Calculated properties

When neutral B at an interstitial site (B<sub>i</sub>) in ZrMnRh<sub>2</sub> (P4/mmm, #123) (32-atom cell) is calculated with r2SCAN meta-GGA (remark: not the ground state), the max. displacement of host atoms is 0.345 Å.
When Mn replacing Cu (Mn<sub>Cu</sub>) (next to 10 Cu and 2 Ti) in TiCu<sub>8</sub> (I4/mmm, #139) (1 in 24) is calculated with DFT-LDA (remark: doubtful), the net spin magnetisation per cell is 1.393 μ_B.
We ran MACE-MPA-0 (machine-learned potential) on CaBi<sub>2</sub>O<sub>6</sub> (P-31m, #162) and found that its minimum optical phonon frequency ω<sub>min</sub> at the Γ point (imaginary modes negative) is 67.98 cm-1.
When a (001) slab of magnesium sulfide (P4<sub>2</sub>/mnm, #136) (10.2 Å film) is calculated with vdW-DF-cx, the electron affinity χ is 2.99 eV.
When a neutral Pd antisite on the Ga site (Pd<sub>Ga</sub>) (4-fold site) in BaPtPd<sub>2</sub>Ga<sub>4</sub> (R-3m, #166) (32-atom cell) is calculated with HSE06 hybrid DFT, the average DOS within approximately ±0.4 eV of the Fermi level is 0.300 states/eV per atom.
When Cs4CrS4 (I-42m) is calculated with PET-OMat-S (machine-learned potential), the average volume per atom is 38.3 Å^3/atom.
We ran DD-r2SCANH on CuInHf2O6 (R3) and found that its computed widest band gap in the vicinity of the Fermi level is 3.606 eV and its computed HOMO-LUMO gap is 3.606 eV.
When the (010) surface of SnTaNbO6 (Cm) (5.8 Å film) is calculated with HSEsol, the ionization potential (IP) is 7.56 eV.
When a neutral Se antisite on the Pt site (Se<sub>Pt</sub>) (site 3 of 4) in ordered PtSe<sub>1.5</sub>Te<sub>0.5</sub> (P3m1, #156) (36-atom cell) is calculated with r2SCAN+D3(BJ), the mean outward displacement of first-shell atoms from the defect site is 0.144 Å and the max. displacement of host atoms is 0.226 Å.
We ran r2SCAN meta-GGA on Ag<sub>2</sub>CuAl<sub>2</sub> (R3m, #160) and found that its average DOS within approximately ±0.4 eV of the Fermi level is 0.278 states/eV per atom.
When a (110) slab of Ta<sub>4</sub>W<sub>3</sub>Mo<sub>4</sub> (C2/m, #12) (8.9 Å film) is calculated with DFT-LDA, the average DOS within approximately ±0.2 eV of the Fermi level is 0.807 states/eV per atom.
When a (110) slab of cadmium stannate (Pbam, #55) (9.7 Å film) is calculated with MACE-MPA-0+D3(BJ) (machine-learned potential), the surface formation energy is 1.42 J/m^2.
We ran DFT (PBEsol) on Sc replacing Co (Sc<sub>Co</sub>) in B2 CoGa (Pm-3m, #221) (1 in 16) and found that its average DOS within approximately ±0.4 eV of the Fermi level is 0.559 states/eV per atom, its spin polarisation near the Fermi level is 8.45 %, its net spin magnetisation per cell is 2.764 μ_B and its highest spin magnetic moment among all atomic sites is 0.402 μ_B.
When the neutral Bi vacancy (V<sub>Bi</sub>) in Ti<sub>4</sub>CuBi<sub>2</sub> (C2/c, #15) (28-atom cell) is calculated with r2SCAN meta-GGA, the average DOS within approximately ±0.4 eV of the Fermi level is 1.252 states/eV per atom.
When a (100) slab of BaCaCdPAs (Cmc2<sub>1</sub>, #36) (8.7 Å film) is calculated with r2SCAN meta-GGA, the surface formation energy is 0.89 J/m^2.
When BaSrSn<sub>2</sub>Zn<sub>2</sub>Sb<sub>4</sub> (Cm, #8) is calculated with MACE-MPA-0 (machine-learned potential), the v<sub>t</sub> (polycrystal) is 1.689 km/s and the elastic Debye temperature θ<sub>D</sub> is 179.0 K.
We ran DFT (PBEsol) on Zr5NO2 (C2/c) and found that its elastic Debye temperature θ<sub>D</sub> is 530.8 K.
We ran r2SCAN meta-GGA on a (11-20) slab of SrInAlGe<sub>2</sub> (P3m1, #156) (4.4 Å film) and found that its average nearest-neighbor distance ⟨d<sub>NN</sub>⟩ is 2.686 Å, its vertical distance between the film's topmost and bottommost nuclei is 2.741 Å and its min. internuclear distance is 2.536 Å.
We ran r2SCAN meta-GGA on Ta<sub>3</sub>Ru (P4/mmm, #123) (remark: doubtful: two programs disagree under PBEsol) and found that its extinction coefficient κ (λ = 589 nm) is 3.290 and its extinction coefficient κ (λ = 193 nm) is 3.043.
When a (10-10) slab of RhNiP (P-62m, #189) (20.4 Å film) is calculated with HSE03 (remark: doubtful: it includes the strain energy of another functional's geometry), the surface formation energy is 1.72 J/m^2.
When a (100) slab of BaAuAgGe<sub>2</sub> (I-4m2, #119) (9.1 Å film) is calculated with r2SCAN+SOC, the average DOS within approximately ±0.2 eV of the Fermi level is 0.422 states/eV per atom.
We ran DFT (PBEsol) on a (100) slab of Zr<sub>3</sub>Nb<sub>2</sub>N<sub>5</sub> (C2/m, #12) (4.6 Å film) and found that its computed band gap E<sub>g</sub> is 0.00 eV.
When Ru replacing Sb (Ru<sub>Sb</sub>) in chalcostibite copper antimony disulfide (Pnma, #62) (1 in 8) is calculated with r2SCAN meta-GGA, the unit cell dimension a is 6.080 Å, the lattice parameter b is 3.750 Å, the unit cell dimension c is 14.16 Å, the ⟨d<sub>NN</sub>⟩ (dopant site, 3-fold coordination) is 2.340 Å and the change in cell volume per atom is -3.856 %.
When a nanosheet of Sn<sub>3</sub>Se<sub>3</sub>S (P2<sub>1</sub>/m, #11) (1 layer) is calculated with HISS, the computed E<sub>g</sub>^dir is 1.333 eV.